Computed values

PBE+D3(BJ) run on wurtzite aluminum nitride, +3% uniaxial strain parallel to [11-20] finished: orientationally averaged effective hole mass (harmonic average) = 0.657 m_e
LDA run on MgZnSe2 in P3m1, +2% biaxial strain parallel to (0001) finished: orientationally averaged effective hole mass (harmonic average) = 0.321 m_e
mBJ run on SnSiO4 in I-4, same cell size and shape as GeSiO4 (remark: doubtful) finished: orientationally averaged effective hole mass (harmonic average) = 4.445 m_e
PBEsol run on KNa3O2 in Pn-3m (remark: doubtful) finished: orientationally averaged effective hole mass (harmonic average) = 4.666 m_e